Calculated properties

Q: What does a mean-field microkinetic model on r2SCAN+rVV10//rev-vdW-DF2 (worse than guessing on published processes) give for thermal (plasma-free) ALD of Mo on Mo(111), MoO₂Cl₂ + H₂ chemistry (doses: 10 Pa for 2 s then 100 Pa for 10 s, with 5 s purges) (remark: this model missed its lab check; no growth of Mo; that may be false, as this functional puts deposition too far uphill)?
A: The net areal density of Mo atoms added per cycle at 100 °C is 0.00 atoms/nm² and the net areal density of Mo atoms added per cycle at 200 °C is 0.00 atoms/nm².